DFT results

We ran PBEsol on HSE06 geometries on S on N's site next to a vacancy of Al in wurtzite AlN (space group P63mc) (charge +1, spin 3/2, about Cs symmetry, nucleus: Al with 4 N at 1.88 to 1.89 Å, 1.88 Å from the atom with the most spin, mean of 2 alike, the lower in isotropic coupling's size of 2 such) (remark: the ground state is unsure) and found that its quadrupole coupling constant CQ(²⁷Al) is 3.87 MHz and its site spin magnetisation (Voronoi-cell integration) is 0.003 electrons.
We ran HSE06 hybrid DFT on Ca on Al's site next to interstitial H in α-Al2O3 (space group R-3c) (charge +2, spin 1, about C1 symmetry, nucleus: Al with 6 O at 1.80 to 2.12 Å, 5.85 Å from the atom with the most spin) (remark: the sign means little, as η is near 1) and found that its quadrupole coupling constant CQ(²⁷Al) is -6.23 MHz and its quadrupole asymmetry parameter is 0.93.